First-principles data

Formula  Case  Method  Remark  Relative energy of the product (separated reactants = 0) [eV]
non-crystalline SiO2 carrying 4.1 Si-CH3 moieties per nm²  etch step (*O)3Si(CH3) + HF(g) → (*O)2SiF(CH3) + *OH (HF breaking the Si-O back bond), reacting Si initially has nearest neighbors O at 1.61, 1.64 and 1.66 Å and C at 1.84 Å and loses its bond to the one at 1.66 Å, 1.45 nm² cell  r2SCAN+rVV10  not checked against measurements; may include the release of crowding strain; one patch of a glass that a learned potential made; one site of one small amorphous model  -1.68